Task: estimate the EAM (force field) result for tetragonal Mo7 Ti1 (space group P4/mmm) (-3% biaxial strain in the (001) plane, other dimensions held).
Answer: lowest ω_opt(Γ) (< 0 if imaginary) 159.3 cm⁻¹